Calculated properties

Ca2FeTaO6 (P21/c) by r2SCAN+U -> Ta-site V_zz -3.56 ×10²¹ V/m², quadrupole asymmetry parameter for tantalum 0.85, magnitude of the Ta quadrupole coupling constant 273 MHz, highest ν_NQR(Ta) 54.0 MHz
ScMgPdIn (F-43m) by r²SCAN -> interband contribution to ε_2 at 3 eV 11, interband contribution to ε_2 at 5 eV 11